DFT results

Pb2HfTiO6 (Imm2) / HISS+SOC / CBM effective mass 0.41 m0
In3Al3P5Bi (Cm) / r2SCAN / CBM effective mass 0.17 m0